DFT results

| formula | symmetry | theory | energy of formation [eV per atom] |
|---|---|---|---|
| CsBaBi2Nb3O12 | Cm | DFT-r2SCAN | -2.52 |
| InAl4 | R-3m | DFT-r2SCAN | 0.04 |